r2SCAN+rVV10 predicts that Zn24.2In20.6O55.2 glass (remark: a learned potential made the glass) has a gravimetric density of 6.273 g/cm3, a Young's modulus of 99.0 GPa, a mean cation coordination number of 4.79, an average bond length d_avg of 2.076 Å and an E_form of -1.65 eV/atom.
r2SCAN with HSE06's shift predicts that Si27.9B10.9O39.2N22 glass (remark: a learned potential made the glass) has a calculated Tauc gap of 5.33 eV and an index of refraction (n) for 633 nm light of 1.655.
r2SCAN+rVV10 predicts that amorphous Hf58Si42 oxide (remark: a learned potential made the glass) has a gravimetric density of 6.282 g/cm3, a Young's modulus of 110 GPa, a mean cation coordination number of 5.21, an average bond length d_avg of 1.943 Å and an E_form of -3.36 eV/atom.
r2SCAN+rVV10 predicts that Si20.8Al13.4Ca5.1O48.6N12.1 glass (remark: a learned potential made the glass) has a gravimetric density of 2.763 g/cm3, a Young's modulus of 110 GPa, a mean cation coordination number of 4.37, an average bond length d_avg of 1.848 Å and an E_form of -2.69 eV/atom.